{"compound": "B19 WIr", "space_group": "No. 51", "system": "(1 0 0) surface plane", "method": "DFT-r2SCAN", "γ_surf [J/m^2]": 2.85}
{"compound": "Sr2Cu(BO3)2", "space_group": "P21/c", "system": "(20-1) surface", "method": "r²SCAN+U", "γ_surf [J/m^2]": 0.76}
{"compound": "Bi2SiTe4", "space_group": "No. 166", "system": "(0001) surface plane", "method": "r²SCAN+rVV10", "γ_surf [J/m^2]": 0.16}
{"compound": "Ca5Zn3", "space_group": "I4/mcm", "system": "(102) surface", "method": "DFT-r2SCAN", "γ_surf [J/m^2]": 0.60}
{"compound": "MgHg4Te5", "space_group": "I-4", "system": "(100) surface", "method": "DFT-r2SCAN", "γ_surf [J/m^2]": 0.14}
{"compound": "Ag3BiTe4", "space_group": "No. 12", "system": "(0 0 1) surface plane", "method": "r²SCAN+rVV10", "γ_surf [J/m^2]": 0.49}
{"compound": "Nb48GaSi15", "space_group": "No. 1", "system": "(0 1 0) surface plane", "method": "DFT-r2SCAN", "γ_surf [J/m^2]": 2.52}
{"compound": "CaCoOS", "space_group": "P63mc", "system": "(21-30) surface", "method": "r²SCAN+U", "γ_surf [J/m^2]": 0.91}
{"compound": "Ti6InBi", "space_group": "No. 200", "system": "(1 0 0) surface plane", "method": "DFT-r2SCAN", "γ_surf [J/m^2]": 1.54}
{"compound": "NiMo2S4", "space_group": "No. 164", "system": "(0001) surface plane, non-spin-polarized", "method": "r²SCAN+rVV10", "γ_surf [J/m^2]": 0.20}
{"compound": "Cd3Zn12VSe16", "space_group": "No. 160", "system": "(31-42) surface plane", "method": "DFT-r2SCAN", "remark": "perhaps lowered by a distortion", "γ_surf [J/m^2]": 0.53}
{"compound": "K3GaTe3", "space_group": "P21/c", "system": "(021) surface", "method": "r²SCAN+rVV10", "remark": "perhaps lowered by a distortion", "γ_surf [J/m^2]": 0.29}
{"compound": "L12 Pd3Sn", "space_group": "Pm-3m", "system": "(111) surface", "method": "DFT-PBEsol", "γ_surf [J/m^2]": 1.43}
{"compound": "GdSbBr6", "space_group": "No. 5", "system": "(1 1 -2) surface plane", "method": "r²SCAN+rVV10", "γ_surf [J/m^2]": 0.20}
{"compound": "Cs2P3", "space_group": "No. 69", "system": "(1 1 0) surface plane", "method": "r²SCAN+rVV10", "γ_surf [J/m^2]": 0.24}
{"compound": "BiGaO3", "space_group": "No. 161", "system": "(10-14) surface plane", "method": "r²SCAN+rVV10", "γ_surf [J/m^2]": 1.24}